Calculated properties

## beta-oxalic acid (C2H2O4), at 2 gigapascals
HSE06+D3(BJ) results
calculated bandgap energy: 4.99 eV

## orthorhombic SiSe2, at 0.5 gigapascals
r2SCAN0 results
calculated bandgap energy: 3.48 eV
experimental value: SiSe2 (phase not stated) at ambient pressure: band gap = 2.4 eV